Simulation summary

Calculations on the vacancy–H complex (V_Ga–H_i) in beta-Ga2O3 (space group No. 12) (Ga site surrounded by 4 O atoms averaging 1.84 Å away, m_tot(q = +2) = 2 μB, m_tot(q = +1) = 1 μB) with HISS + one-dimensional multiphonon theory with HSE06 coupling (remark: the same atoms are lower as another defect; the carrier changes its orbital on the way; one vibration describes it poorly; other routes probably dominate; such values missed their lab check badly, and real capture can be far faster) yield a σn (direct multiphonon, 300 K, q = +2) of 2.8e-17 cm².
With r2SCAN molecular dynamics, we obtain for the recoil ejection of OH from the surface of initially bare monoclinic HfO2(-111), then modified (added HBr: 0.8 per nm²) (kick along the outward normal to the group OH as a whole, which has 2 O-Hf bonds to the surface and whose O lies 1.11 Å below the highest atom, 1.31 nm² cell at 0 K, one trajectory after a recoil of 7.527 eV) a spin magnetic moment within the atom-centered spheres of the OH at 5.97 fs into the trajectory of 0.00 Bohr magnetons, a spin magnetic moment within the atom-centered spheres of the OH at 12.69 fs into the trajectory of 0.00 Bohr magnetons, a spin magnetic moment within the atom-centered spheres of the OH at 20.54 fs into the trajectory of 0.00 Bohr magnetons, a spin magnetic moment within the atom-centered spheres of the OH at 29.46 fs into the trajectory of 0.00 Bohr magnetons, a spin magnetic moment within the atom-centered spheres of the OH at 41.46 fs into the trajectory of 0.43 Bohr magnetons and a spin magnetic moment within the atom-centered spheres of the OH at 54.62 fs into the trajectory of 0.50 Bohr magnetons.